Calculated properties

Formula, Symmetry, Theory, Remark, Result
tetragonal BeNi8GdSi4, I4/mcm, DFT-r2SCAN, -, volume 11.8 Å³ per atom
MnTcO3, R3c, a study of an altermagnet's splitting in HSE06 (with r2SCAN's k-mesh correction), from a coarse k-mesh, mean altermagnetic splitting in HSE06 0.050 eV